r²SCAN+rVV10 gives the reaction HCl(g) → HCl(surface, split or whole) on HCl-covered Cu2O(111) (4.8 HCl/nm², initially bare) (1.24 nm² surface cell) (remark: not checked against measurements; a rebuilt layer, which a real surface needn't reach) a mean reaction energy (from zero up to this coverage) of -1.82 eV and a mean reaction energy (from 2.4 per nm² up to this coverage) of -1.59 eV.

r²SCAN+rVV10 with PBEsol's Born charges and ε∞ gives a rutile TiO2/HfO2 (101) superlattice (1 and 3 cation planes in turn, stress-free, space group Pc, the ideal rutile cell's axes, single domain at 0 K and fixed strain) (remark: this method missed its lab check; the cell is polar, so this may be a frozen ferroelectric's response; undoped rutile TiO2 comes out much too soft) a lowest principal static permittivity of 28.1, a middle principal static permittivity of 33.8 and a highest principal static permittivity of 35.0.

rev-vdW-DF2 gives an ordered monolayer of the carboxylic acid C9H18O2 (R-COOH → RCOO* + H*, R = octyl, H* on a surface anion) on bare wurtzite ZnO(10-10) (3.98 molecules per nm², 2 per cell) (remark: this kind of calculation missed its lab check; such changes were mostly too negative) a change in work function on coating (the step in the vacuum level, with no band bending) of -0.69 eV.

r²SCAN-D4/SMD//B3LYP-D4 with no outer waters gives the formation of [Rh(C3H4N2)(H2O)5]³⁺ from [Rh(H2O)6]³⁺ and C3H4N2 in water with loss of H2O (ligand, in any protonation state: imidazole) (remark: the same calculation in ωB97M-V/SMD missed its lab check; the method's mean absolute error on like measurements is 10.1 log units) a log10 of the binding constant at 25 °C of 14.0.

LAK on r²SCAN geometries predicts that R3m InGaZnO4 with 11.1% of the Zn atoms replaced by Sb (1.4×10²¹ cm⁻³) (Ga and Zn ordered into separate layers, periodic C_1h impurity centers in the neutral charge state, lattice vectors from r2SCAN before doping, SOC off) (remark: not checked against measurements; another form is close in energy, and other methods may prefer it) has a calculated mean energy of the Sb s level in the gap (above the valence band edge) of 1.43 eV, a calculated bottom of the Sb s level in the gap (above the valence band edge) of 1.06 eV, a calculated top of the Sb s level in the gap (above the valence band edge) of 1.51 eV, a filling of the Sb s level in the gap of 100 % and a share on Sb of the Sb s level in the gap of 30 %.

r²SCAN+rVV10 predicts that monoclinic ZrO2, space group P21/c, doped with lanthanum (6.25% of cation sites) and containing 1.56% compensating oxygen vacancies (epitaxial constraint: polar phase (001), biaxial strain -1%, orientation of lowest energy for this phase, 1 SQS, Zr30La2O63) (remark: not checked against measurements) has an energy relative to the polar Pca21 film of -3.6 meV per formula unit.

harmonic transition-state theory on rev-vdW-DF2 predicts that the reaction SiICH3* → SiCH3* + I* on Si-terminated Mo5Si3(110) (remark: this method missed its lab check on barriers) has a log10 of the forward rate constant in s⁻¹ (200 °C) of 9.8, a log10 of the forward rate constant in s⁻¹ (300 °C) of 10.3, a log10 of the forward rate constant in s⁻¹ (400 °C) of 10.6 and a log10 of the backward rate constant in s⁻¹ (300 °C, per site at unit coverages) of 4.1.

r²SCAN+rVV10 predicts that the band of the Si-O stretch of OH bonded to Si (mixed with the motion of the slab's own bonds; the higher in wavenumber of 2 such; one mode per cell) at the reacting site after the step Ge-O-H* + HfCl4 → Ge-O-HfCl3* + HCl (earlier: GeCl4 binds at O-H and loses Cl as HCl, then H2O replaces the grafted group's Cl with OH, releasing HCl (three times)) on OH-terminated α-cristobalite SiO2(101) with 4.9 single Si-OH groups per nm² (cell area 1.6 nm²) (remark: the product may have lower forms) has a mean length of the stretching bonds of 1.613 Å, a Cartesian force constant between the bond's two atoms (along the bond) of 29.5 eV/Å² and a share of the named motion in the band of 77 %.

HSE06+D3(BJ)//r²SCAN+rVV10 predicts that the clean InP(110) surface with an adsorbed Pt_2 cluster (most stable structure found, including reactions with the surface) (remark: the same calculation in r2SCAN+rVV10 missed its lab check; an atom lies within the surface; may include a change of the surface itself; it reacts with the surface, and a lower structure may well be missing) has a binding energy per atom against isolated adatoms (positive if bound) of 0.18 eV.

PBEsol on r²SCAN geometries predicts that interstitial vanadium diffusion in Ti3SiC2 (space group P63/mmc) has a magnetic moment of V (at the transition state) of 0 μB.

r2SCAN predicts that Cr-doped Rh Σ5 (310)[001] symmetric tilt grain boundary (fcc) (solute swapped for a Rh atom 0.6 Å from the plane of the boundary, one per 0.91 nm² of boundary area) (remark: this method missed its lab check) has a segregation energy from a substitutional site in bulk Rh (negative if bound) of 0.19 eV.

r²SCAN+rVV10 on rev-vdW-DF2 geometries gives an ordered monolayer of the alkene C13H27N (Si-H* + R-CH=CH2 → Si-CH2CH2R*, R = 11-aminoundecyl) on Si(111), with one H on each top Si atom (3.91 molecules per nm², 2 per cell) (remark: this kind of calculation missed its lab check; such changes were mostly too negative) a change in work function on coating (the step in the vacuum level, with no band bending) of -1.52 eV.

PBEsol ΔSCF on r²SCAN geometries gives the C_Al–Y_Al complex in corundum (Al2O3) (charge +1, atom: O with 1 C at 1.30 Å, 1 Al at 2.02 Å and 1 Y at 2.38 Å, 1.3 Å from the defect) (remark: such values missed their lab check) a core-level O 1s binding-energy shift (relative to the perfect crystal) of 2.78 eV.

rev-vdW-DF2 predicts that solid Cr(C8H11N)(CO)3 (C8H11N has SMILES CN(C)c1ccccc1) (molecular crystal, space group P-1, Z = 4 in the primitive cell) (remark: this method missed its lab check on differences between like compounds; probably too high, as the crystal has no thermal expansion or disorder) has a sublimation entropy at 298 K and 1 bar of 216 J/(mol K).

ωB97M-V//ωB97X-V predicts that gaseous Re(C2H5)Cl4 (remark: the singlet is spin-contaminated, so the true gap may be twice this; strong spin-orbit coupling is left out) has an energy of the singlet relative to the triplet of 33.3 kJ/mol.

binary-encounter-Bethe (BEB) theory on G0W0 levels//ωB97X-D3(BJ) gives gaseous (SiMe2O)3 (name: hexamethylcyclotrisiloxane) (remark: not checked against measurements) a total electron-impact ionization cross section at 12 eV of 0.497 Å², a total electron-impact ionization cross section at 15 eV of 3.21 Å², a total electron-impact ionization cross section at 20 eV of 10.8 Å², a total electron-impact ionization cross section at 30 eV of 21.6 Å², a total electron-impact ionization cross section at 50 eV of 30.4 Å² and a total electron-impact ionization cross section at 70 eV of 32.4 Å².

r2SCAN gives the Mg_Ga–Si_Ga complex in wurtzite GaN (space group P63mc) (charge 0, C1 symmetry, local vibrational mode: the 7th highest of 9, in a phonon gap) an angle of the motion from the c axis (for the defect's Si) of 78 degrees.

HSE06 on r²SCAN+rVV10 geometries gives an antiparallel-stacked GaTe bilayer (GaSe structure) in AbbA/CbbC stacking (stacking notation starts at the bottom, capitals mark anions) (remark: not checked against measurements) a calculated band gap of 1.68 eV.

r2SCAN predicts that the F_O–P_Si complex in ZrSiO4 (space group I41/amd) (charge 0, Cs symmetry, atom: the defect's P, with 3 O and 1 Si as neighbours) has a single-atom (Einstein) wavenumber (stiffest axis, with all other atoms held) of 716 cm-1, a single-atom (Einstein) wavenumber (middle axis, with all other atoms held) of 578 cm-1 and a single-atom (Einstein) wavenumber (softest axis, with all other atoms held) of 573 cm-1.

HSE06 on r²SCAN geometries predicts that an O atom (bonded to 2 In and 1 Zn; 3.66 Å from the defect) at interstitial H (charge +1; as a hydroxyl; nearest metals Zn at 2.4 Å, Zn at 2.4 Å, In at 2.6 Å, Ga at 2.7 Å and In at 2.9 Å) in amorphous In-Ga-Zn oxide (In:Ga:Zn = 5:1:6) (remark: such values missed their lab check; a learned potential made the glass) has a quadrupole coupling C_Q of ¹⁷O of 4.57 MHz.

r2SCAN gives the 15 O atoms (those within 4 Å of the defect) at an O vacancy holding one H (charge -1; as H on metal; the missing O was bonded to 1 In and 2 Zn; nearest metals Zn at 1.6 Å, Zn at 1.8 Å, In at 1.8 Å, Zn at 2.8 Å and In at 2.9 Å) in amorphous In-Ga-Zn-O (In:Ga:Zn = 1:1:4) (remark: not checked against measurements; a learned potential made the glass; metals trap two of the electrons, and in HSE06 such forms are almost never as stable as charge +1; without the cell's charged background, about 0.2 eV higher per unit of positive charge) a mean initial-state O 1s binding-energy shift (relative to the same atoms without the defect) of -0.16 eV.

PBEsol ΔSCF on r²SCAN+rVV10 geometries predicts that a C atom (bonded to 2 H, N and C; one of 2 alike) of intact adsorbed SiMe3(NEt2) on bare W(110) (coverage 0.88 per nm²) (remark: not checked against measurements) has a core-level C 1s binding-energy shift (relative to C bonded to 2 H, N and C in gaseous SiMe3(NEt2), after adding the adsorbate-free surface's work function) of -0.39 eV.

TASK on r²SCAN geometries gives bulk CdTe (F-43m) in which 1.56% of the tellurium sites are occupied by nitrogen (impurity density 2.3×10²⁰ cm⁻³) (neutral dopants in a periodic supercell, lattice constants fixed at the undoped r2SCAN+rVV10 values, without SOC) (remark: not checked against measurements) a Fermi level below the valence band edge (undoped host with as many holes in rigid bands) of 0.081 eV and a density of states at the Fermi level (undoped host with as many holes in rigid bands) of 4.3e+21 per eV per cm³.

r2SCAN predicts that Al on one Ru site paired with F displaced from the center of a second, vacant Ru site in Ru (space group P63/mmc) (96-site supercell, pair separation 3.19 Å, lattice-site separation 2.65 Å, no common host neighbors, F coordinated by 3 Ru) has a shortest F-Ru distance of 2.16 Å and a displacement of F off the lattice site of 0.70 Å.

optB88-vdW//rev-vdW-DF2 predicts that H2 on Co/Si-terminated CoSi(100) with 13.7 preadsorbed Si atoms per nm² (surface cell area 1.17 nm²) (remark: the same calculation in rev-vdW-DF2 missed its lab check on clean surfaces; it binds differently on the clean surface) has a change in adsorption energy from the clean surface (positive if weaker) of 0.51 eV.

r²SCAN+rVV10 predicts that the reaction O-AlMe2* + H2O → O-AlMe(OH)* + CH4 (co-reactant's ligand exchange; following O-H* + AlMe3 → O-AlMe2* + CH4; the grafted Al is bonded to one O and one OH of the surface) on hydroxylated monoclinic HfO2(-111), with 2.3 terminal OH and 2.3 bridging OH per nm² (1.31 nm² cell) has a calculated gap of the thin slab with its surface states (before the step) of 4.37 eV, a calculated gap of the thin slab with its surface states (at the transition state) of 4.74 eV and a calculated gap of the thin slab with its surface states (after the step, with any gaseous product gone) of 4.83 eV.

G0W0@ωB97X-D3(BJ)//ωB97X-D3(BJ) predicts that gaseous CF3CH2OH (name: 2,2,2-trifluoroethanol) has a binding energy of occupied level 7 (counted from the highest, with levels of like energy grouped) of 16.5 eV, a binding energy of occupied level 8 (counted from the highest, with levels of like energy grouped) of 17.0 eV, a binding energy of occupied level 9 (counted from the highest, with levels of like energy grouped) of 17.2 eV, a binding energy of occupied level 10 (counted from the highest, with levels of like energy grouped) of 18.1 eV and a binding energy of occupied level 11 (counted from the highest, with levels of like energy grouped) of 19.9 eV.

LAK on r²SCAN geometries gives BAs (F-43m) with Sn on 1.56% of the B sites (5.7×10²⁰ cm⁻³) (periodic array of neutral dopants, at the undoped r2SCAN lattice, no spin-orbit coupling) (remark: the same calculation in HSE06 missed its lab check) a Fermi level above the valence band edge of 1.807 eV, an optical effective mass of the electrons of 0.340 m_e and a unscreened plasma energy of 1.52 eV.

B2GP-PLYP-D3(BJ)//ωB97X-D3(BJ) gives the gas-phase dissociation YCp2Br → YCp2 + Br (remark: not checked against measurements) a bond dissociation energy at 0 K of 5.00 eV.

r2SCAN predicts that an O atom (bonded to 1 In and 2 Ga; 2.99 Å from the defect) at interstitial H (charge -1; as a hydroxyl; nearest metals Ga at 2.5 Å, Zn at 2.7 Å, In at 2.7 Å, Ga at 3.0 Å and In at 3.0 Å) in amorphous In-Ga-Zn-O (In:Ga:Zn = 1:4:1) (remark: such values missed their lab check; a learned potential made the glass; it may ionize in a larger cell; metals trap two of the electrons, and in HSE06 such forms are almost never as stable as charge +1; includes a lasting rearrangement of the glass) has a quadrupole coupling C_Q of ¹⁷O of 4.40 MHz and a field-gradient asymmetry η of 0.82.

optB86b-vdW on r²SCAN geometries predicts that Cd on N's site in VN (space group P-6m2) (rich limits set by the pure elements or spontaneous vacancies, ignoring other compounds) (remark: not checked against measurements; a structure wasn't relaxed in its final electronic state) has a solution energy (V-rich, Cd from bulk Cd) of 10.27 eV and a solution energy (N-rich, Cd from bulk Cd) of 13.00 eV.

LAK on r²SCAN geometries predicts that an O atom (bonded to 3 Ga; 2.81 Å from the defect) at interstitial H (charge -1; as a hydroxyl; nearest metals Ga at 2.4 Å, Zn at 2.5 Å, Zn at 2.5 Å, Ga at 2.6 Å and Ga at 2.7 Å) in a-Ga-Zn-O (cation ratio Ga:Zn = 5:1) (remark: such values missed their lab check; a learned potential made the glass; metals trap two of the electrons; includes a lasting rearrangement of the glass) has a quadrupole coupling C_Q of ¹⁷O of 5.48 MHz.